DFT results

BaFeF5 in C2/c, monoclinic by HSE06 -> largest magnitude of the magnetisation integrated over one Fe-centred atomic sphere 4.10 μ_B, largest magnitude of the magnetisation integrated over one F-centred atomic sphere 0.10 μ_B